{"compound": "(100)-oriented BaCaPb surface", "space_group": "Pnma", "system": "8.8 Å thick film", "method": "HSE12s", "remark": "doubtful: the cells may differ in a second way, such as a distortion that only some of them made, so their differences needn't come from the stated change", "WF [eV]": 3.63}